First-principles data

TiRh8 (I4/mmm), (110) surface, 22.8-Å-thick slab by r2SCAN meta-GGA -> calculated band gap 0.0 eV
TaPd2 (Immm), (100) surface, 5.7-Å-thick slab by HSE06 hybrid DFT -> calculated band gap 0.0 eV
InGa5TeSe5 (Cm) by PBEsol+D3(BJ) -> calculated band gap 0.7 eV
Co2ZnAl3 (P4/mmm), (110) surface, 8.1-Å-thick slab by HSEsol -> calculated band gap 0.0 eV